Calculated properties

Q: What does r2SCAN+SOC give for Zn(Sn) in Rh2 Ru1 Sc4 Sn1 (R3̄m) (site fraction 1/4)?
A: The density of states within about 0.4 eV of the Fermi level is 0.478 states/eV per atom.

Task: estimate the DFT-r2SCAN result for Ti11NbNi12Ag6 (Amm2).
Answer: density of states within about 0.4 eV of the Fermi level 0.759 states/eV per atom

Q: What does r2SCAN-L give for Bi(Y) (next to 5 P and 1 Se) in P3 Se1 Y4 (I4/mmm) (site fraction 1/16)?
A: The density of states within about 0.4 eV of the Fermi level is 0.224 states/eV per atom.

Task: estimate the DFT-HSE06 result for neutral Moᵢ in Mo1 S4 Sn3 Te4 (Cm) (calculated in a cell of 24 atoms).
Answer: density of states within about 0.4 eV of the Fermi level 0.216 states/eV per atom

Task: estimate the DFT-PBEsol result for Zn(Pd) (site 4 of 5) in In1 Pd12 Sc3 (P4/mmm) (4.17% Zn doping).
Answer: density of states within about 0.4 eV of the Fermi level 0.555 states/eV per atom

Task: estimate the DFT-PBEsol result for Mn(Ti) in Ti (Fm3̄m) (site fraction 1/27).
Answer: density of states within about 0.4 eV of the Fermi level 1.627 states/eV per atom, spin polarisation near the Fermi level -0.68 %, net spin moment of the cell 2.586 μB and largest spin moment on one atom 2.753 μB

Task: estimate the HISS result for Sn substituting for Tl in Li3Tl (Fm-3m) (1 in 8).
Answer: density of states within about 0.4 eV of the Fermi level 0.332 states/eV per atom

Task: estimate the DFT-HSE06 result for O(C) (site 2 of 4) in ordered Si₁.₅Sn₀.₅C (P3m1) (site fraction 1/12).
Answer: density of states within about 0.4 eV of the Fermi level 0.087 states/eV per atom

Task: estimate the r2SCAN+D3(BJ) result for a neutral Se vacancy (site 2 of 5) in Hf3Sn2Se5Te5 (P1) (30-atom cell).
Answer: density of states within about 0.4 eV of the Fermi level 0.211 states/eV per atom

Task: estimate the DFT-PBEsol result for neutral As(P) in As1 Hf4 P1 Sb2 (P3̄m1) (calculated in a cell of 32 atoms).
Answer: density of states within about 0.4 eV of the Fermi level 0.248 states/eV per atom

Q: What does optB88-vdW give for Al3 Ni2 Rh1 (P4/mmm)?
A: The density of states within about 0.4 eV of the Fermi level is 0.409 states/eV per atom.

Task: estimate the DFT-PBEsol result for Au1 Pt4 Zn10 (C2/m).
Answer: density of states within about 0.4 eV of the Fermi level 0.316 states/eV per atom

Q: What does DFT-r2SCAN give for Ir1 La2 O7 Y1 (Ama2)?
A: The density of states within about 0.4 eV of the Fermi level is 0.221 states/eV per atom, the spin polarisation near the Fermi level is -71.66 % and the largest spin moment on one atom is 0.972 μB.

Q: What does SCAN+rVV10 give for neutral Bᵢ in N1 O2 Ti6 (P3̄1m) (calculated in a cell of 27 atoms)?
A: The density of states within about 0.4 eV of the Fermi level is 0.516 states/eV per atom.

Task: estimate the DFT (LDA) result for neutral Scᵢ in Sc1 Se8 Zr4 (R3̄m) (calculated in a cell of 26 atoms).
Answer: density of states within about 0.4 eV of the Fermi level 0.489 states/eV per atom

Q: What does AM05 give for Al4 Cu4 Mo3 (Cm)?
A: The density of states within about 0.4 eV of the Fermi level is 0.525 states/eV per atom.